a single Ir adatom at an A step (with a square microfacet) of Ir(111) was studied in transition-state theory on RPBE with r2SCAN+rVV10's prefactor (remark: the same calculation in r2SCAN+rVV10 missed its lab check on barriers), where its per-path rate constant for hopping along the foot of the step at 25 °C equals 2.5e-07 s⁻¹, its per-path rate constant for hopping along the foot of the step at 100 °C equals 0.0018 s⁻¹, its per-path rate constant for hopping along the foot of the step at 250 °C equals 46 s⁻¹ and its per-path rate constant for hopping along the foot of the step at 400 °C equals 13000 s⁻¹.
Within transition-state theory on r2SCAN+rVV10 with PBEsol's prefactor, an Cu self-adatom at a close-packed step on Cu(100), Ta impurities filling alternate edge positions (remark: this method missed its lab check on barriers; the slab's magnetism may be an artefact; the added element's arrangement is assumed) is found to have a per-path rate constant for hopping along the foot of the step at 25 °C of 3.4e+07 s⁻¹, a per-path rate constant for hopping along the foot of the step at 100 °C of 3.4e+08 s⁻¹, a per-path rate constant for hopping along the foot of the step at 250 °C of 4.8e+09 s⁻¹ and a per-path rate constant for hopping along the foot of the step at 400 °C of 2.1e+10 s⁻¹.